[r²SCAN+rVV10] TiGaBa2Te5 in Cmc21, No. 36: quadrupole coupling size (Ti) = 35.6 MHz, highest NQR line (Ti) = 7.59 MHz